Simulation summary

* Fe4Sc3Ge2Si2 in Immm, neutral scandium-on-germanium antisite, 33-atom cell: HSE12s (remark: not the ground state) density of states N(E) averaged over approximately E_F ± 0.4 eV 0.373 states/eV per atom, electron spin polarization in an energy window around E_F -15.16 %, total spin moment per cell 31.17 μ_B, highest spin moment of any atom 3.132 μ_B
* PdLa3 in Cmcm: HSE12 density of states N(E) averaged over approximately E_F ± 0.4 eV 1.002 states/eV per atom
* Ca4Pt8Al5GaSi2 in Cmm2, far pair: HSEsol density of states N(E) averaged over approximately E_F ± 0.4 eV 0.375 states/eV per atom
* Zn3Hf3N in Fd-3m, zirconium-on-hafnium substitution, 1 in 12: DFT-r2SCAN density of states N(E) averaged over approximately E_F ± 0.4 eV 0.555 states/eV per atom
* Sc5Ge2Te2 in Cmce, neutral scandium monovacancy (14-fold site), 36-atom cell: DFT-PBEsol density of states N(E) averaged over approximately E_F ± 0.4 eV 0.765 states/eV per atom
* AlAu2Sr2 in Fdd2, neutral aluminum-on-gold antisite, 30-atom cell: HSE12s density of states N(E) averaged over approximately E_F ± 0.4 eV 0.491 states/eV per atom
* Cu4La2MgSi3 in C222, aluminum-on-silicon substitution (5-fold site), 1 in 9: N12 density of states N(E) averaged over approximately E_F ± 0.4 eV 0.482 states/eV per atom
* W3Nb in Fm-3m, neutral niobium-on-tungsten antisite (next to 4 Nb and 4 W), 32-atom cell: rev-vdW-DF2 density of states N(E) averaged over approximately E_F ± 0.4 eV 0.444 states/eV per atom
* iridium (Ir) in I4/mmm, niobium substitutional, 1 in 36: LDA (VWN) density of states N(E) averaged over approximately E_F ± 0.4 eV 0.931 states/eV per atom
* AlPt5 in P-62m, neutral interstitial hydrogen, 36-atom cell: mBEEF density of states N(E) averaged over approximately E_F ± 0.4 eV 0.891 states/eV per atom
* MoScCa2O6 in C2/m, tantalum-on-molybdenum substitution, 1 in 4: DFT-HSE06 density of states N(E) averaged over approximately E_F ± 0.4 eV 0.003 states/eV per atom, total spin moment per cell 3 μ_B, highest spin moment of any atom 0.597 μ_B
* NiCo2Ir in P4/mmm, manganese-on-cobalt substitution, 25% Mn: vdW-DF-cx density of states N(E) averaged over approximately E_F ± 0.4 eV 1.363 states/eV per atom, electron spin polarization in an energy window around E_F -3.85 %, total spin moment per cell 8.585 μ_B, highest spin moment of any atom 2.666 μ_B
* PtSn2NbTe7Se in Pm: SCAN+rVV10 density of states N(E) averaged over approximately E_F ± 0.4 eV 0.477 states/eV per atom
* K2MgCoH6 in P-3, neutral K vacancy, 30-atom cell: BLYP density of states N(E) averaged over approximately E_F ± 0.4 eV 0.238 states/eV per atom
* TiZrTe4 in P2/m, neutral interstitial nitrogen, 48-atom cell: rVV10 density of states N(E) averaged over approximately E_F ± 0.4 eV 0.426 states/eV per atom
* TiAl3 in I4/mmm, La substituting for Ti (site 2 of 2), 12.5% La: DFT-PBEsol density of states N(E) averaged over approximately E_F ± 0.4 eV 0.398 states/eV per atom
* BiAlS2 in C2/m, tin-on-aluminum substitution, 1 in 8: OFR2 density of states N(E) averaged over approximately E_F ± 0.4 eV 0.122 states/eV per atom
* Sr2Zn6Ga3 in P-62m: BEEF-vdW density of states N(E) averaged over approximately E_F ± 0.4 eV 0.417 states/eV per atom
* AgFr2F6 in Fm-3m, copper-on-silver substitution, 1 in 4: DFT-HSE06 density of states N(E) averaged over approximately E_F ± 0.4 eV 0.125 states/eV per atom, electron spin polarization in an energy window around E_F 98.93 %, total spin moment per cell 4 μ_B, highest spin moment of any atom 1.282 μ_B
* NiYP in P63/mmc, neutral interstitial carbon, 36-atom cell: DFT-HSE06 density of states N(E) averaged over approximately E_F ± 0.4 eV 0.337 states/eV per atom
* Al3Pd5 in Pbam, cadmium-on-palladium substitution (next to 6 Al and 7 Pd), 5% Cd: r²SCAN-L density of states N(E) averaged over approximately E_F ± 0.4 eV 0.348 states/eV per atom
* AlFeGe in P4/nmm: GAM density of states N(E) averaged over approximately E_F ± 0.4 eV 0.708 states/eV per atom
* LaYSbO2 in I4mm, C substituting for O, 1 in 10: DFT-PBEsol density of states N(E) averaged over approximately E_F ± 0.4 eV 0.354 states/eV per atom
* InCdAg2La in P4/mmm: vdW-DF3-opt1 density of states N(E) averaged over approximately E_F ± 0.4 eV 0.692 states/eV per atom